Computed values

crystal  space group  system  functional  remark  result
Sr2La2Cr3MoO12  C2/m  -  HSE  -  calculated direct gap Eg^dir 1.47 eV
intermetallic Ba7Al13(0001) surface  P-3m1  -  r²SCAN  -  vacuum work function 2.21 eV
AuSb  Fm-3m  -  the Boltzmann equation for a metal (on r2SCAN's electron-phonon coupling, with PBEsol's spin-orbit correction)  -  electron λ_mfp (300 K, r2SCAN, any SOC correction applied) 6.4 nm; resistivity due to phonon scattering at 300 K, calculated with the r2SCAN functional and any correction for spin-orbit interaction 12.26 micro-ohm cm; ρ(300 K) for 8 nm × 8 nm wire (r2SCAN, SOC-corrected where applicable) 17.8 micro-ohm cm; electron mean free time in the Drude model at 300 K 4.3 fs; ratio of worst-direction to best-direction resistivity in r2SCAN, after any SOC correction 1.00; electrical resistivity due to phonon scattering at 300 K in the direction of highest conductivity (r²SCAN plus any spin-orbit coupling correction) 12.26 micro-ohm cm
intermetallic ScZr3  P6_3/mmc  -  r2SCAN with the coupling to phonons  -  electronic heat capacity coefficient γel (r2SCAN functional) 10.52 mJ/(mol K²)
intermetallic Y3IrGa3  C2/m  -  r2SCAN, from the optical spectrum  -  Drude plasma frequency 2.34 eV
yttrium tungsten oxide (Y3WO7)  Cmcm  -  HSE06, on the structure from r2SCAN+U, of the electrons alone, at long wavelengths  -  birefringence 0.039; refractive index 2.049
Bi2CuO4  P4/ncc  (001) surface  r²SCAN  -  valence band maximum below the vacuum level 4.91 eV
magnesium zinc titanium oxide (MgZnTi2O6)  R3  -  r2SCANh  -  average volume per atom 10.2 Å³ per atom
barium copper oxide (Ba4Cu2O7)  P2_1/c  -  r2SCAN+U  -  magnetization M 0.00 μB/atom
sodium triniobate  P2_1/c  -  DD-r2SCANH with spin-orbit coupling  -  calculated E_gap 5.28 eV
intermetallic TbNi2Ir3  P6/mmm  -  anisotropic Eliashberg theory in r2SCAN  -  anisotropic Eliashberg Tc (r2SCAN) 2.0 K
chalcopyrite silver gallium telluride  -  -  ensemble Monte Carlo (on r2SCAN's valleys corrected by HSE06)  -  percentage fall in electron velocity from its maximum on doubling the field 35 %; electron vd,max 1.53 10⁷ cm/s; field E at which electron vd reaches 90% of v_max 4.8 kV/cm; Monte Carlo electron mobility along the field 3400 cm²/(V s); electron peak-velocity field 6.5 kV/cm; average carrier energy for electrons under a 20 kV/cm applied field 0.465 eV
PaCu2In  Fm-3m  -  phonons alone in PBEsol, at 300 K, with spin-orbit coupling  -  phonon-limited electrical resistivity at 300 K including spin-orbit coupling 19.45 micro-ohm cm; electron mean free path at 300 K including spin-orbit coupling 7.6 nm
Tb5AsSe5(010) surface  C2/m  -  r2SCAN+rVV10  -  surface energy per unit area 0.70 J m⁻²
barium monoferrite  Cmc2_1  -  Boltzmann equation in r2SCAN+U  -  off-diagonal share of the phonon thermal conductivity at 300 K in an r2SCAN+U BTE calculation 14.90 %; mean fractional linewidth ⟨Γ/ω⟩ at T = 300 K from the r2SCAN+U phonon Boltzmann equation 2.59 %
indium tellurate  P4_2/mnm  -  r²SCAN  -  bulk modulus B 184 GPa
ruthenium oxide (Ru2O5)  C2/c  -  r²SCAN  -  max. atomic moment 0.96 μB; volume magnetization μ0M 0.00 T; modulus of the electron spin polarization P(EF) 0.00 %; energy by which FM order is favored over the best competing order -105 meV per magnetic atom
rhombohedral bismuth ferrite  R3c  temperature: 300, mass of: Bi, mass: 87.6  Boltzmann equation in r2SCAN+U, with Bi's mass set to 87.6  without scattering by spins  κ_lat,b(300 K) from r²SCAN+U BTE calculations with the mass of one atomic species changed 4.08 W m⁻¹ K⁻¹; r²SCAN+U Boltzmann transport lattice thermal conductivity κ_lat along c at 300 K with one element assigned a different mass 4.11 W m⁻¹ K⁻¹
Tl8S3Cl2  C2/m  -  HSE  -  calculated direct gap Eg^dir 1.18 eV
barium tin antimonide (Ba4SnSb)  I4mm  -  r2SCAN+rVV10  -  average volume per atom 43.5 Å³ per atom
antiperovskite La3InO  Pm-3m  -  GGA-PBEsol  -  phonon-limited electrical resistivity at 300 K in the lowest-resistivity direction 21.63 micro-ohm cm; resistivity anisotropy ρ_max/ρ_min 1.00; electron-phonon resistivity at 77 K in the Ziman approximation 3.99 micro-ohm cm; temperature coefficient of the phonon-limited resistivity at 300 K 0.357 % per K; electron mean free time in the Drude model at 300 K 14.5 fs; plasma frequency (PBEsol) 3.95 eV
lutetium molybdenum oxide (LuMoO4)  P-1  -  r2SCAN+rVV10  -  static dielectric constant 17.8
intermetallic LiLaNi  Cmcm  -  Meep, on r2SCAN  -  WGP ER (λ = 248 nm) 15.1 dB; WGP transmission T (λ = 248 nm) 43 %
In4Sb2S9  P-3c1  -  HSE  -  ΔEf -0.45 eV per atom